DFT results

Crystal, Symmetry, System, Method, Remark, Result
adsorbate-free hexagonal La₂O₃(0001), -, "O atom (bonded to C, and to La of the surface; accepting an H bond from O) of intact adsorbed acetylacetone (enol), coverage 0.83 per nm²", r2SCAN ΔSCF on r2SCAN+rVV10 geometries, "its lab check passed, but had no case like this; the substrate's O line converged slowly; at best metastable, as a reacted form is lower", initial-state component of the O 1s binding energy shift with respect to the substrate line 1.11 eV
"hydroxylated anatase TiO2(001), with 4.7 terminal OH per nm²", -, "O atom (bonded to H and O, and to Ti of the surface) of intact adsorbed H2O2, coverage 0.78 per nm²", r2SCAN ΔSCF on r2SCAN+rVV10 geometries, the real surface's full reconstruction is left out, initial-state component of the O 1s binding energy shift with respect to the substrate line 2.57 eV
Cu₂O (cuprous oxide), "Pn3̄m, cubic", "O monovacancy complexed with Zn incorporated on the Cu sublattice, charge -1, atom: O with 3 Cu at 1.84 to 1.86 Å and 1 Zn at 2.01 Å, 2.0 Å from the defect", r2SCAN ΔSCF, such values missed their lab check, "O 1s BE shift due to initial-state effects, relative to the perfect lattice -0.68 eV"
low-cristobalite SiO₂ (101) facet terminated by single silanols at 4.9/nm², -, "surface O atom (bonded to Si, and to Sb of the adsorbate; 0.4 Å below the adsorbate-free surface's top heavy atom) beside the adsorbed product of the step O-H* + SbBr3 → O-SbBr2* + HBr, coverage 0.61 per nm²", r2SCAN ΔSCF on r2SCAN+rVV10 geometries, "its lab check passed, but had no case like this; the product may have lower forms", initial-state component of the O 1s binding energy shift with respect to the substrate line -0.21 eV
clean TiN(100), -, "O atom (bonded to Mo, and to Ti of the surface) of intact adsorbed MoOCl4, coverage 0.86 per nm²", r2SCAN ΔSCF on r2SCAN+rVV10 geometries, "not checked against measurements; partly dissociated, with a bond stretched by over 18%; may be in another magnetic state", "O 1s BE shift, initial-state part (adsorbate-free surface WF added, reference: O bonded to Mo in gas-phase MoOCl₄) -4.43 eV"
"SiO₂ on Si(001), 1.5% biaxial tensile strain", -, O atom (bonded to 2 Si at 1.62 to 1.69 Å with an angle of 154°; 2.2 Å from the defect's centre; 1.9 Å into the Si from the interface) at a Si vacancy (charge -1; spin moment 1 μB; 2.1 Å into the Si from the interface) in a stack, PBEsol ΔSCF on HSE06 geometries, atoms' shifts narrowly missed their lab check; one small model of the interface; atoms move off their sites, ΔEB^initial(O 1s) vs. the same atom without the defect -0.76 eV; core-hole screening contribution to the O 1s shift with respect to the same atom in the absence of the defect -0.16 eV
4H-SiC substrate with its polar faces covered by nitrided SiO₂, -, O atom (bonded to 2 Si at 1.65 Å with an angle of 134°; 1.5 Å from the defect's centre; 0.9 Å into the amorphous SiO2 from the interface at the Si face (0001) of 4H-SiC) at an O vacancy with added H (charge 0; spin moment 1 μB; 1.6 Å into the amorphous SiO2 from the interface at the Si face (0001) of 4H-SiC) in a stack, PBEsol ΔSCF on HSE06 geometries, atoms' shifts narrowly missed their lab check; one small model of the interface; a lower structure may be missing, ΔEB^initial(O 1s) vs. the same atom without the defect -0.01 eV; core-hole screening contribution to the O 1s shift with respect to the same atom in the absence of the defect -0.07 eV
hydroxylated β-Ga₂O₃(010) surface with 5.8 terminal and 5.8 bridging OH groups per nm², -, "O atom (in C2H6GaO3; bonded to 2 O; accepting an H bond from O) of the adsorbed product of the step O-GaMe2* + O3 → O-GaMe(OOOMe)* (earlier: GaMe3 binds at O-H and loses Me as CH4), coverage 0.73 per nm²", r2SCAN ΔSCF on r2SCAN+rVV10 geometries, not checked against measurements; the product may have lower forms, initial-state part of the O 1s shift (relative to O bonded to 2 O in gaseous O3) -4.74 eV
pristine (1̄11) facet of m-ZrO₂, -, "O atom (in C12H10Co2O6; bonded to C; one of 4 alike) of reacted dicobalt hexacarbonyl tert-butylacetylene (rearranged), coverage 0.75 per nm²", r2SCAN ΔSCF on r2SCAN+rVV10 geometries, not checked against measurements; other products may be lower, initial-state part of the O 1s shift (relative to O bonded to C in gaseous CCTBA) 0.62 eV
Si(001)–HfSiO₄ interface, -, O atom (bonded to 2 Si at 1.67 to 1.68 Å with an angle of 139°; 1.7 Å from the defect's centre; at the interface) at a Si dangling bond (backed by two Si and one O) (charge 0; spin moment 1 μB; 0.7 Å into the Si from the interface) in a stack, PBEsol ΔSCF on HSE06 geometries, atoms' shifts narrowly missed their lab check; one small model of the interface, ΔEB^initial(O 1s) vs. the same atom without the defect 0.05 eV; core-hole screening contribution to the O 1s shift with respect to the same atom in the absence of the defect -0.14 eV
amorphous HfO2 with 6.7 F per nm², -, "O atom (bonded to Mo, and to Hf of the surface; one of 2 alike) of intact adsorbed MoO2Cl2, coverage 0.84 per nm²", r2SCAN ΔSCF on r2SCAN+rVV10 geometries, "its lab check passed, but had no case like this; one small patch, and a learned potential made the glass; the surface is metastable, as it has a lower form; at best metastable, as a reacted form is lower", initial-state component of the O 1s binding energy shift with respect to the substrate line 2.80 eV
HfO₂/SiO₂ on (001) Si₀.₇₅Ge₀.₂₅ coherently strained to silicon, -, O atom (bonded to 2 Si at 1.61 to 1.64 Å with an angle of 132°; 4.2 Å from the defect's centre; 0.8 Å into the amorphous SiO2 from the Si0.75Ge0.25/SiO2 interface at the channel's upper face) at a Si vacancy with added 2 H (charge -1; spin moment 1 μB; 2.5 Å into the Si0.75Ge0.25 from the Si0.75Ge0.25/SiO2 interface at the channel's upper face) in a stack, PBEsol ΔSCF on HSE06 geometries, atoms' shifts narrowly missed their lab check; one small model of the interface; the alloy is an ordered stand-in, ΔEB^initial(O 1s) vs. the same atom without the defect -0.10 eV; core-hole screening contribution to the O 1s shift with respect to the same atom in the absence of the defect 0.01 eV
Si(110):H with a single H on every topmost Si atom, -, "O atom (bonded to Ru, and to Si of the surface; one of 2 alike) of intact adsorbed RuO4, coverage 0.80 per nm²", r2SCAN ΔSCF on r2SCAN+rVV10 geometries, "not checked against measurements; at best metastable, as a reacted form is lower; a bond of the surface opens", "O 1s CLS in the initial-state approximation, relative to O bonded to Ru in isolated RuO₄ molecules -1.93 eV"